First-principles data

We ran r2SCAN meta-GGA on the (001) surface of Na4AuTl (space group Fmmm) (ending in half a plane of Na over Tl) and found that its perpendicular relaxation of the outermost sodium atoms away from the slab's central plane is -0.16 Å.
We ran HSE06 hybrid DFT on a native Ba interstitial in BaB$_2$Se$_4$ (space group #9) (remark: further charges may be stable) and found that its transition level ε(+2/+1) measured from the VBM is 2.10 eV and its transition level ε(+2/+1) measured down from the CBM is 0.83 eV.
When the (110) surface of Li2CdSiO4 (space group Pmn21) (ending in Cd over O, from the bulk band edges) is calculated with HSE06 hybrid DFT, the E$_{vac}$ − E$_{VBM}$ is 6.54 eV.
When NbCsOBr$_4$ (space group #5) is calculated with r2SCAN+rVV10, the E$_{hull}$ is 14 meV/atom, the cohesive energy (E$_{coh}$) is 4.06 eV atom⁻¹ and the volumetric mass density is 4.52 g cm⁻³.
We ran HSE06 hybrid DFT on P replacing Ge neighboring Hf replacing Ge in alpha-quartz GeO$_2$ (space group #152) (remark: the host may rearrange around Hf_Ge–P_Ge(-1); the host may rearrange around P_Ge(-1)) and found that its complex binding energy for Fermi energy at the conduction band edge (> 0 is attractive) is 0.80 eV.
When a dilute Pd solute in Ru$_7$W (space group #187) is calculated with r2SCAN meta-GGA (remark: it replaces Ru), the solution enthalpy at the solid solubility limit is 0.38 eV and the solute-induced volume change is 0.9 Å³ per solute atom.
We ran r2SCAN meta-GGA on a neutral Sc vacancy defect in Sc$_6$P$_3$Se$_2$S (space group #12) (Wyckoff position 4i (0.16, 0, 0.1), Sc-rich limit) and found that its defect formation energy (no ionic relaxation) is 2.83 eV and its change in total magnetization is 0.0 Bohr magnetons.
We ran r2SCAN meta-GGA on a neutral P vacancy defect in V$_4$P$_3$ (space group #63) (Wyckoff position 4c at (0, 0.7, 0.25), P-rich limit) and found that its defect formation energy (no ionic relaxation) is 3.18 eV and its change in total magnetization is 0.6 Bohr magnetons.
When the (01-12) surface of hexagonal elpasolite Cs2NaAlF6 (space group R-3m) (ending in Cs over F, from the bulk band edges) is calculated with r2SCAN meta-GGA, the E$_{vac}$ − E$_{VBM}$ is 6.85 eV.
When MoSmO$_4$F (10$\bar{2}$) (space group #14) (outermost layer O, subsurface F and 2 O, from the bulk band edges) is calculated with r2SCAN meta-GGA (remark: 4f levels left out), the conduction band minimum below the vacuum level is 3.81 eV.
We ran r2SCAN+rVV10 with HSE06 band edges on a Ge vacancy defect in K$_2$GeSe$_3$ (space group #2) and found that its transition level ε(+2/+1) measured from the VBM is 0.50 eV, its transition level ε(+2/+1) measured down from the CBM is 2.17 eV, its transition level ε(+1/0) measured from the VBM is 0.67 eV, its donor ionization energy (+1/0) is 2.00 eV, its transition level ε(0/-2) measured from the VBM is 2.13 eV and its transition level ε(0/-2) measured down from the CBM is 0.53 eV.
When a neutral S vacancy defect in NbSnS$_2$ (space group #194) (S-rich chemical potentials) is calculated with r2SCAN meta-GGA, the defect formation energy (no ionic relaxation) is 3.90 eV and the change in total magnetization is 0.0 Bohr magnetons.